rev-vdW-DF2//r²SCAN+rVV10 gives the reaction O-H* + SiMe3(OMe) + MeNH2 → O-SiMe3* + MeOH + MeNH2 (first ligand exchange) on SiO₂(101) surface (α-cristobalite) bearing 4.9 OH/nm² as single silanols (1.63 nm² cell) (remark: not checked against measurements) an E_coads of both molecules before reaction, negative = bound of -1.61 eV, an energy of the separated products relative to the separated reactants of -0.19 eV, an E(separated products, best site found) − E(separated reactants) of -0.42 eV, a reaction energy excluding product desorption (separated reactants to adsorbed products) of -1.42 eV and a desorption energy E_des of both volatile products of 1.23 eV.